DFT results

| formula | case | functional | ⟨r(Ir–N_amine)⟩ [Å] | average Ir–O<sub>w</sub> bond distance [Å] | n<sub>HB</sub> donated to outer-shell waters | number of solute–outer water hydrogen bonds with the solute as acceptor |
|---|---|---|---|---|---|---|
| Ir(NH<sub>2</sub>OH)(H<sub>2</sub>O)<sub>5</sub>³⁺ (aq) | octahedral, singlet, ligand bound by 1 amine N, protonated at O on N; ligand, in any protonation state: hydroxylamine | B3LYP-D4/C-PCM with 12 explicit outer waters | 2.052 | 2.074 | 12 | 3 |